First-principles data

- HZO (HfZrO4) in Pc, No. 7, N incorporated on the O sublattice (N_O), polar orthorhombic phase, alternating Hf and Zr (001) planes, +3 charge state, 3-fold coordinated O site, C1 symmetry: PBEsol at r2SCAN's lattice (remark: the structure may be metastable in r2SCAN) ⟨d(N–O)⟩ over 2 O neighbors of the defect N 1.443 Å
- bixbyite indium oxide in Ia-3, No. 206, In-site vacancy paired with N incorporated on the O sublattice (V_In–N_O), defect charge +4, C1 point symmetry: PBEsol at r2SCAN's lattice (remark: further local modes may be missing) ⟨d(N–O)⟩ over 2 O neighbors of the defect N 1.239 Å
- monoclinic hafnium oxide in P21/c, No. 14, N incorporated on the O sublattice paired with Ba incorporated on the Hf sublattice (N_O–Ba_Hf), net charge +3, oxygen site of coordination number 3, defect symmetry C1: RPBE at r2SCAN's lattice ⟨d(N–O)⟩ over 2 O neighbors of the defect N 1.276 Å
- IGZO (InGaZnO4) in P2/m, No. 10, antisite Zn on the Ga sublattice paired with N incorporated on the O sublattice (Zn_Ga–N_O), row-type Ga/Zn arrangement, net charge: +3, defect symmetry: C1: PBEsol at r2SCAN's lattice ⟨d(N–O)⟩ over 2 O neighbors of the defect N 1.357 Å